AgCuAl2Te4 (silver copper aluminum telluride) (#121), (100) face, 9.1 Å slab by HSE06 hybrid DFT → mean nearest-neighbour distance 2.564 Å, geometric slab thickness excluding atomic radii 9.552 Å, shortest nearest-neighbor distance 2.423 Å
Ga-Sn compound Ga8Sn (#139), (110) face, 18.4 Å slab by r2SCAN meta-GGA → mean nearest-neighbour distance 2.808 Å, geometric slab thickness excluding atomic radii 16.36 Å, shortest nearest-neighbor distance 2.715 Å
FeF2 (iron(II) fluoride) (#12), (110) face, 3.7 Å slab by DFT (PBEsol) (remark: not the ground state) → mean nearest-neighbour distance 1.883 Å, geometric slab thickness excluding atomic radii 3.321 Å, shortest nearest-neighbor distance 1.867 Å
NiBi2O6 (nickel bismuth oxide) (#136), (001) face, 4.9 Å slab by DFT (PBEsol) → mean nearest-neighbour distance 1.936 Å, geometric slab thickness excluding atomic radii 3.223 Å, shortest nearest-neighbor distance 1.836 Å
Nb-W-Mo compound NbW5Mo4 (#123), (110) face, 6.7 Å slab by r2SCAN meta-GGA → mean nearest-neighbour distance 2.674 Å, geometric slab thickness excluding atomic radii 4.692 Å, shortest nearest-neighbor distance 2.643 Å
Zr4N3 (zirconium nitride) (#139), (100) face, 9.1 Å slab by r2SCAN meta-GGA → mean nearest-neighbour distance 2.226 Å, geometric slab thickness excluding atomic radii 7.026 Å, shortest nearest-neighbor distance 2.169 Å
Heusler AlRh2Mn, (110) face, 4.2 Å slab by r2SCAN meta-GGA → mean nearest-neighbour distance 2.526 Å, geometric slab thickness excluding atomic radii 2.403 Å, shortest nearest-neighbor distance 2.500 Å
BaMgAg (Pnma), (001) surface, 13.5 Å film by r2SCAN meta-GGA → mean nearest-neighbour distance 2.998 Å, geometric slab thickness excluding atomic radii 12.98 Å, shortest nearest-neighbor distance 2.753 Å
ordered CdSe0.5Te0.5 (#31), (110) face, 8.0 Å slab by r2SCAN meta-GGA → mean nearest-neighbour distance 2.609 Å, geometric slab thickness excluding atomic radii 8.111 Å, shortest nearest-neighbor distance 2.474 Å
Mg-In compound Mg2In7 (#162), (10-10) face, 10.3 Å slab by r2SCAN meta-GGA → mean nearest-neighbour distance 3.042 Å, geometric slab thickness excluding atomic radii 8.518 Å, shortest nearest-neighbor distance 2.960 Å
PtAu3 (Pmmm), (110) surface, 11.6 Å film by r2SCAN meta-GGA → mean nearest-neighbour distance 2.832 Å, geometric slab thickness excluding atomic radii 9.564 Å, shortest nearest-neighbor distance 2.797 Å
Ti-Fe-Ga compound Ti4Fe5Ga (#123), (101) face, 11.4 Å slab by r2SCAN meta-GGA (remark: doubtful) → mean nearest-neighbour distance 2.504 Å, geometric slab thickness excluding atomic radii 11.16 Å, shortest nearest-neighbor distance 2.421 Å
SnCs2BrI3 (#71), (100) face, 14.4 Å slab by HSE06 hybrid DFT → mean nearest-neighbour distance 3.261 Å, geometric slab thickness excluding atomic radii 11.81 Å, shortest nearest-neighbor distance 2.766 Å
La-Cu-In compound LaCuIn2, (001) film, about 11 Å thick, orientation given in the ordered crystal's axes, with cadmium in place of the outermost indium by DFT (PBEsol) → mean nearest-neighbour distance 2.851 Å, separation of the outermost nuclei along the surface normal 10.00 Å, dNN between a substituted site and the rest of the film 2.868 Å
Pt-Au compound Pt2Au (#139), (110) face, 5.9 Å slab by r2SCAN meta-GGA → mean nearest-neighbour distance 2.760 Å, geometric slab thickness excluding atomic radii 4.305 Å, shortest nearest-neighbor distance 2.721 Å
Zn2HgSSe2 (#44), (010) face, 6.1 Å slab by HSE06 hybrid DFT → mean nearest-neighbour distance 2.420 Å, geometric slab thickness excluding atomic radii 4.380 Å, shortest nearest-neighbor distance 2.309 Å
W2Si (tungsten silicide) (#70), (010) face, 6.3 Å slab by r2SCAN meta-GGA → mean nearest-neighbour distance 2.501 Å, geometric slab thickness excluding atomic radii 4.860 Å, shortest nearest-neighbor distance 2.441 Å
Y-Pt-Pd compound YPt2Pd3 (#166), (0001) face, 14.0 Å slab by r2SCAN meta-GGA → mean nearest-neighbour distance 2.794 Å, geometric slab thickness excluding atomic radii 12.09 Å, shortest nearest-neighbor distance 2.774 Å
Zr-Rh-Zn-In compound ZrRhZnIn (#216), (110) face, 9.1 Å slab by r2SCAN meta-GGA → mean nearest-neighbour distance 2.693 Å, geometric slab thickness excluding atomic radii 8.183 Å, shortest nearest-neighbor distance 2.664 Å
Y-Sc-Pd-Sn compound YScPd4Sn2 (#166), (11-20) face, 4.6 Å slab by r2SCAN meta-GGA → mean nearest-neighbour distance 2.692 Å, geometric slab thickness excluding atomic radii 2.651 Å, shortest nearest-neighbor distance 2.586 Å
Zn3Hg2S4Se (#119), (100) face, 5.9 Å slab by HSE06 hybrid DFT → mean nearest-neighbour distance 2.372 Å, geometric slab thickness excluding atomic radii 4.365 Å, shortest nearest-neighbor distance 2.298 Å
Ta-Au compound TaAu5, (10-10) film, ~13 Å thick ({11-20} of the parent hexagonal lattice), outermost Au replaced by Cu by DFT (PBEsol) → mean nearest-neighbour distance 2.614 Å, separation of the outermost nuclei along the surface normal 10.75 Å, dNN between a substituted site and the rest of the film 2.485 Å
Zr2PtGe (P21/m), (010) surface, 5.9 Å film by r2SCAN meta-GGA → mean nearest-neighbour distance 2.664 Å, geometric slab thickness excluding atomic radii 4.209 Å, shortest nearest-neighbor distance 2.647 Å
Zr-Ni-Bi compound ZrNiBi (#216), (110) face, 11.0 Å slab by r2SCAN meta-GGA → mean nearest-neighbour distance 2.637 Å, geometric slab thickness excluding atomic radii 9.324 Å, shortest nearest-neighbor distance 2.530 Å
Mn-Ga compound Mn2Ga3 (#83), (110) face, 8.5 Å slab by r2SCAN meta-GGA → mean nearest-neighbour distance 2.623 Å, geometric slab thickness excluding atomic radii 8.115 Å, shortest nearest-neighbor distance 2.601 Å
U-Pt compound UPt3 (#194), (0001) face, 5.0 Å slab by DFT (PBEsol) → mean nearest-neighbour distance 2.806 Å, geometric slab thickness excluding atomic radii 2.386 Å, shortest nearest-neighbor distance 2.796 Å
Pt-Ag compound PtAg3 (#221), (311) face, 6.0 Å slab by r2SCAN meta-GGA → mean nearest-neighbour distance 2.766 Å, geometric slab thickness excluding atomic radii 4.850 Å, shortest nearest-neighbor distance 2.732 Å
Zr-Ni-Ga compound ZrNiGa (#189), (10-10) face, 17.7 Å slab by r2SCAN meta-GGA → mean nearest-neighbour distance 2.556 Å, geometric slab thickness excluding atomic radii 16.38 Å, shortest nearest-neighbor distance 2.457 Å
Gd2CuO4 (gadolinium cuprate) (#139), (100) face, 5.8 Å slab by DFT (PBEsol) → mean nearest-neighbour distance 2.068 Å, geometric slab thickness excluding atomic radii 3.940 Å, shortest nearest-neighbor distance 1.874 Å
Cu2Ge3O8 (#12), (110) face, 9.7 Å slab by HSE06 hybrid DFT (remark: not the ground state) → mean nearest-neighbour distance 1.835 Å, geometric slab thickness excluding atomic radii 9.079 Å, shortest nearest-neighbor distance 1.708 Å
KAuTe2 (P4/mbm), (100) surface, 4.0 Å film by HSE06 hybrid DFT → mean nearest-neighbour distance 2.901 Å, geometric slab thickness excluding atomic radii 2.228 Å, shortest nearest-neighbor distance 2.659 Å
Ta-Nb compound TaNb10 (#12), (110) face, 9.6 Å slab by r2SCAN meta-GGA → mean nearest-neighbour distance 2.690 Å, geometric slab thickness excluding atomic radii 8.922 Å, shortest nearest-neighbor distance 2.608 Å